DFT results

When an O atom (bonded to 2 Ga and 1 Zn; 3.64 Å from the defect) at an O vacancy with one H 2.3 Å away (charge -1; as H on metal; the missing O was bonded to 2 Ga and 1 Zn; the metals nearest to the vacant site are Ga at 1.6 Å, Ga at 1.8 Å, Zn at 2.5 Å, Zn at 2.9 Å and Zn at 3.3 Å) in amorphous ternary oxide containing gallium and zinc in a mole ratio of 1 to 5 is calculated with DFT-r2SCAN (remark: such values missed their lab check; a learned potential made the glass; metals trap two of the electrons, and in HSE06 such forms are almost never as stable as charge +1), the quadrupole coupling C_Q of ¹⁷O is 5.11 MHz and the field-gradient asymmetry η is 0.75.